{"compound": "gaseous As(O)H", "system": "name: hydridooxoarsenic", "method": "CCSD(T)//ωB97X-D3(BJ)", "remark": "not checked against measurements", "vertical ionization energy [eV]": 10.15, "adiabatic ionization energy (the cation is rearranged) [eV]": 8.28, "vertical electron affinity [eV]": 1.08, "adiabatic electron affinity [eV]": 1.24, "anion vertical detachment energy [eV]": 1.26}
{"compound": "added oxygen atom in amorphous Ta₇₅Si₂₅", "system": "in one cell, at the highest saddle of the easiest endless path, with nearby atoms Ta 2.02, Ta 2.10, Ta 2.19, Ta 2.57 Å away, without zero-point energy", "method": "r²SCAN", "remark": "not checked against measurements; for H in metallic glasses such barriers are mostly above the measured ones; a learned potential made the glass", "activation energy of permeation (per atom, from triplet O2 gas) [eV]": -2.25, "activation energy of diffusion [eV]": 1.88}